Simulation summary

When a freestanding Hf0.5Zr0.5O2 membrane with (100) faces and 6 cation layers, derived from the polar oIII polymorph (Pca2_1) (polar axis c, Hf and Zr in alternate planes, 1×2 cell, bare, doped with 2 Y for Hf and 1 O vacancy per 51 Å² cell, dopants in the middle layers) is calculated with LDA on r²SCAN+rVV10 geometries (remark: not checked against measurements; the doped film is only metastable), the dopant formation energy with bixbyite Y2O3 as source and monoclinic HfO2 as sink is 0.444 eV per Y.
We ran one-shot HSE06 on r²SCAN+rVV10 orbitals and geometries on a vacuum-separated HfO2 (001) slab containing 6 cation layers and constructed from the monoclinic structure (space group P21/c) (2×1 cell, bare, doped with 2 Y for Hf and 1 O vacancy per 53 Å² cell, dopants in the outermost cation layer) (remark: not checked against measurements) and found that its dopant formation energy with bixbyite Y2O3 as source and monoclinic HfO2 as sink is -0.127 eV per Y.
When a free-standing (101) film of 6 cation layers cut from tetragonal (P42/nmc) ZrO2 (indexed on a 3.6 × 3.6 × 5.2 Å cell, 1×2 cell, bare, doped with 2 Y for Zr and 1 O vacancy per 91 Å² cell, dopants in the outermost cation layer) is calculated with r²SCAN+rVV10 (remark: not checked against measurements), the dopant formation energy with bixbyite Y2O3 as source and monoclinic ZrO2 as sink is -0.835 eV per Y and the change in the vacuum level difference across the slab relative to the undoped slab (surface closer to the dopants minus surface farther away) is -0.40 eV.
When a free-standing α-Al2O3(0001) thin film (corundum, R-3c, 7 cation layers) (indexed on a 4.8 × 4.8 × 13.0 Å cell, 2×2 cell, bare, doped with 1 Y for Al per 78 Å² cell, dopants in the second cation layer) is calculated with r²SCAN on r²SCAN+rVV10 geometries (remark: not checked against measurements), the solution energy (taking up bixbyite Y2O3 and giving off corundum) is 2.574 eV per Y and the change in the vacuum level difference across the slab relative to the undoped slab (surface closer to the dopants minus surface farther away) is -0.19 eV.